DFT results

crystal & space group & method & mean Bader basin volume (Hf) [Å³] & mean Bader basin volume (Ti) [Å³] & mean Bader basin volume (Te) [Å³] \\
\hline
monoclinic HfTe$_8$Ti$_4$ & No. 5 & r2SCAN+rVV10 & 15.0 & 11.6 & 36.3 \\